RPBE//rev-vdW-DF2 predicts that CH3CH(CH3)CH(CH3)CH3* → CH3CH(CH3)C(CH3)CH3* + H* on Ru(10-15) (remark: not checked against measurements) has a reaction energy (each species adsorbed separately) of 0.04 eV.

rev-vdW-DF2 predicts that MoOI* → MoO* + I* on Mo(321) (remark: this method puts whole depositions too far uphill) has a reaction energy (each species adsorbed separately) of -0.04 eV.